DFT-r2SCAN predicts that YScS2 in #187 has a logarithmic moment ω_log of the Eliashberg spectral function at the r2SCAN level of 20.7 meV and a r2SCAN product λ⟨ω²⟩ of EPC constant and mean square phonon frequency of 173 meV². When Ag2Se0.5S0.5 (aguilarite, P21/c) is measured, the density is 7.586 g/cm³ (specific gravity of mineral). DFT-HSE06 predicts that ordered Ag2Se0.5S0.5 in #38 has a calculated Eg^dir of 1.65 eV, a crystallographic density Dx of 6.40 g/cm3 and a formation energy ΔEcp relative to the most competing phases of 7 meV atom⁻¹.